{"compound": "amorphous Al2O3 with 7.2 OH per nm²", "system": "intact adsorbed pyridine, coverage 0.90 per nm²", "method": "r2SCAN on r2SCAN+rVV10 geometries", "remark": "one small patch, and a learned potential made the glass; the surface is metastable, as it has a lower form", "adsorbate-induced vacuum level shift relative to the adsorbate-free surface [eV]": -1.05}
{"compound": "NH2/H-terminated Si(100)-(2×1) (one of each per dimer, all NH2 on the same side of the dimer row)", "system": "intact adsorbed SiHCl3, adsorbed at an areal density of 0.85/nm²", "method": "r2SCAN on r2SCAN+rVV10 geometries", "adsorbate-induced vacuum level shift relative to the adsorbate-free surface [eV]": 1.07}
{"compound": "hydroxylated monoclinic HfO2(-111), with 2.3 terminal OH and 2.3 bridging OH per nm²", "system": "reacted CO2 (turned into CHO3 (with OH from the slab, on Hf)), coverage 0.76 per nm²", "method": "r2SCAN on r2SCAN+rVV10 geometries", "remark": "other products may be lower", "adsorbate-induced vacuum level shift relative to the adsorbate-free surface [eV]": -0.19}
{"compound": "bare AlN(10-10)", "system": "intact adsorbed WF6, coverage 1.08 per nm²", "method": "r2SCAN on r2SCAN+rVV10 geometries", "remark": "partly dissociated, with a bond stretched by over 18%; at best metastable, as a reacted form is lower", "adsorbate-induced vacuum level shift relative to the adsorbate-free surface [eV]": 0.74}
{"compound": "H-terminated Si0.5Ge0.5(100)-(2×1) (one H per dimer atom)", "system": "adsorbed product of the step Si-H* + Hf(NMe2)4 → Si-Hf(NMe2)3* + HNMe2, adsorbed at an areal density of 0.82/nm²", "method": "r2SCAN on r2SCAN+rVV10 geometries", "remark": "one random arrangement of the alloy; the product may have lower forms", "adsorbate-induced vacuum level shift relative to the adsorbate-free surface [eV]": -0.85}
{"compound": "a-SiO2 (4.1 OH/nm²)", "system": "adsorbed product of the step O-H* + SiMe2(NMe2)2 → O-SiMe(NMe2)2* + CH4, adsorbed at an areal density of 0.69/nm²", "method": "r2SCAN on r2SCAN+rVV10 geometries", "remark": "one small patch, and a learned potential made the glass; the surface is metastable, as it has a lower form; the product may have lower forms", "adsorbate-induced vacuum level shift relative to the adsorbate-free surface [eV]": -0.43}
{"compound": "β-Si3N4(0001) (6.0 NH2/nm², 6.0 NH/nm²)", "system": "intact adsorbed SiCl4, adsorbed at an areal density of 0.67/nm²", "method": "r2SCAN on r2SCAN+rVV10 geometries", "adsorbate-induced vacuum level shift relative to the adsorbate-free surface [eV]": 1.32}
{"compound": "surface-hydroxylated m-ZrO2(-111) (4.5 OH_br/nm²)", "system": "reacted hexafluoroacetylacetone (enol) (split into C5HF6O2 (on Zr) and H (on O)), adsorbed at an areal density of 0.75/nm²", "method": "r2SCAN on r2SCAN+rVV10 geometries", "remark": "other products may be lower", "adsorbate-induced vacuum level shift relative to the adsorbate-free surface [eV]": -0.02}
{"compound": "hydroxylated (111) surface of bixbyite-type Y2O3 with a bridging OH coverage of 3.1 nm⁻²", "system": "adsorbed product of the step OH* + aniline → NHPh* + H2O, adsorbed at an areal density of 0.52/nm²", "method": "r2SCAN on r2SCAN+rVV10 geometries", "remark": "the product may have lower forms", "adsorbate-induced vacuum level shift relative to the adsorbate-free surface [eV]": 0.31}
{"compound": "hydroxylated β-Ga2O3(010) surface with 5.8 terminal and 5.8 bridging OH groups per nm²", "system": "adsorbed product of the step O-H* + GaMe3 → O-GaMe2* + CH4, adsorbed at an areal density of 0.73/nm²", "method": "r2SCAN on r2SCAN+rVV10 geometries", "remark": "the product may have lower forms", "adsorbate-induced vacuum level shift relative to the adsorbate-free surface [eV]": -0.08}
{"compound": "MgO(100) (clean surface)", "system": "intact adsorbed SiH3(NiPr2), adsorbed at an areal density of 0.71/nm²", "method": "r2SCAN on r2SCAN+rVV10 geometries", "adsorbate-induced vacuum level shift relative to the adsorbate-free surface [eV]": 0.21}
{"compound": "pristine p(2×2)-reconstructed Ge(100) with buckled dimers", "system": "reacted Cl2 (split into 2 × Cl (on Ge)), adsorbed at an areal density of 0.78/nm²", "method": "r2SCAN on r2SCAN+rVV10 geometries", "remark": "other products may be lower", "adsorbate-induced vacuum level shift relative to the adsorbate-free surface [eV]": 0.52}
{"compound": "GaN(10-10) (clean surface)", "system": "adsorbed product of the step MoO2Cl2 → MoO2Cl* + Cl*, adsorbed at an areal density of 1.01/nm²", "method": "r2SCAN on r2SCAN+rVV10 geometries", "remark": "the product may have lower forms", "adsorbate-induced vacuum level shift relative to the adsorbate-free surface [eV]": 0.94}
{"compound": "bare amorphous InGaZnO4", "system": "intact adsorbed SiH(NMe2)3, coverage 0.86 per nm²", "method": "r2SCAN on r2SCAN+rVV10 geometries", "remark": "one small patch, and a learned potential made the glass; at best metastable, as a reacted form is lower; a bond of the surface opens", "adsorbate-induced vacuum level shift relative to the adsorbate-free surface [eV]": -1.22}
{"compound": "pristine (0001) facet of hexagonal-phase La2O3", "system": "adsorbed product of the step HfCl4 → HfCl3* + Cl*, adsorbed at an areal density of 0.83/nm²", "method": "r2SCAN on r2SCAN+rVV10 geometries", "remark": "the product may have lower forms", "adsorbate-induced vacuum level shift relative to the adsorbate-free surface [eV]": 1.52}